DFT results

cubic barium sulfide (100) on top of orthorhombic barium germanate (001) was studied in r2SCAN+rVV10 with HSE06 band edges, where its hole barrier from BaS into BaGeO₃ equals 2.34 eV and its electron barrier from BaGeO₃ into BaS equals -0.0995 eV.